DFT results

Compound & Case & Theory & Remark & Result \\
\hline
amorphous H₁₂Si₁₀₈ (a-Si:H, 10 at.% H) & one CH4 molecule, at rest in the lowest-energy site of one cell, centered 2.86 Å from the nearest atom of the pristine glass, shortest contact H–Si 2.41 Å & r²SCAN+rVV10 & a learned potential made the glass & ω_harm of the guest (13th highest mode, fixed host) 270 cm⁻¹; ω_harm of the guest (14th highest mode, fixed host) 210 cm⁻¹; ω_harm of the guest (15th highest mode, fixed host) 150 cm⁻¹ \\
methylated silica glass (SiCOH) with three Si atoms per methyl group (simulation cell Si₃₀C₁₀O₅₅H₃₀) & one Xe atom, saddle point at a single cell's diffusion bottleneck, whose center is 1.43 Å from the closest atom of the guest-free glass, closest contact d(Xe–H) = 2.93 Å & r²SCAN+rVV10 & the glass is a bond-switching model; the top is approximate, as no saddle converged & highest harmonic frequency from the guest-only partial Hessian 80 cm⁻¹; 2nd highest harmonic vibrational wavenumber of the guest in the rigid glass 40 cm⁻¹ \\
Si₄O₅N₂ with an amorphous structure & one NH3 molecule, at rest in the lowest-energy site of one cell, centered 2.32 Å from the nearest atom of the pristine glass, shortest contact N–Si 2.01 Å & r²SCAN+rVV10 & a learned potential made the glass & ω_harm of the guest (7th highest mode, fixed host) 800 cm⁻¹; ω_harm of the guest (8th highest mode, fixed host) 760 cm⁻¹; ω_harm of the guest (9th highest mode, fixed host) 370 cm⁻¹; ω_harm of the guest (10th highest mode, fixed host) 250 cm⁻¹; ω_harm of the guest (11th highest mode, fixed host) 200 cm⁻¹; ω_harm of the guest (12th highest mode, fixed host) 180 cm⁻¹ \\
Si₄₄N₆₂H₂₆ model of a-SiN:H with 20% hydrogen content & one Ar atom, at rest in the lowest-energy site of one cell, centered 2.73 Å from the nearest atom of the pristine glass, shortest contact Ar–H 2.73 Å & r²SCAN+rVV10 & the glass is a bond-switching model & highest harmonic frequency from the guest-only partial Hessian 50 cm⁻¹; 2nd highest harmonic vibrational wavenumber of the guest in the rigid glass 30 cm⁻¹; 3rd highest harmonic frequency of the guest (host atoms fixed) 20 cm⁻¹ \\